Simulation summary

1. Si0.5Ge0.5(100)-(2×1), with one Cl on each dimer atom, F atom (bonded to Si of the surface; one of 3 alike) of reacted ClF3 (split into Cl (on Si) and 3 × F (on Si)), coverage 0.82 per nm²: HSE06 ΔSCF on r2SCAN+rVV10 geometries (remark: not checked against measurements; one random arrangement of the alloy; other products may be lower) core-level F 1s binding-energy shift (relative to F bonded to Cl in gaseous ClF3, a mean over 3 such atoms) -1.30 eV
2. MgO (space group Fm-3m), F on O's site next to N on O's site, charge 0, atom: F with 6 Mg at 2.14 to 2.28 Å, part of the defect: r2SCAN ΔSCF (remark: such values missed their lab check, which had only other elements) core-level F 1s binding-energy shift (relative to F on O's site at charge +1) -0.56 eV, initial-state part of the F 1s shift (relative to F on O's site at charge +1) -0.53 eV, final-state (screening) part of the F 1s shift (relative to F on O's site at charge +1) -0.03 eV
3. monoclinic HfO2(001) after amination, with bridge-bonded NH2 at 3.8 nm⁻² and bridge-bonded OH at 3.8 nm⁻², F atom (bonded to C; one of 6 alike) of intact adsorbed hexafluoroacetylacetone (enol), coverage 0.95 per nm²: r2SCAN ΔSCF on r2SCAN+rVV10 geometries (remark: not checked against measurements; the surface is metastable, as it has a lower form; at best metastable, as a reacted form is lower; a bond of the surface opens) core-level F 1s binding-energy shift (relative to F bonded to C in gaseous Hhfac, a mean over 6 such atoms) -1.89 eV, initial-state part of the F 1s shift (relative to F bonded to C in gaseous Hhfac, a mean over 6 such atoms) -1.23 eV, final-state (screening) part of the F 1s shift (relative to F bonded to C in gaseous Hhfac, a mean over 6 such atoms) -0.66 eV
4. HfZrO4 (space group Pc), Ta(Hf)–F(O) complex, polar orthorhombic phase, Hf and Zr in alternate (001) planes, charge -2, on the O site with 2 Hf at 2.13 to 2.25 Å and 2 Zr at 2.13 to 2.26 Å, atom: F with 2 Zr at 2.15 to 2.35 Å, 1 Hf at 2.18 Å and 6 O at 2.46 to 2.78 Å, part of the defect: HSE06 ΔSCF on r2SCAN geometries (remark: such values missed their lab check, which had only other elements) core-level F 1s binding-energy shift (relative to F on O's site at charge +1) -0.70 eV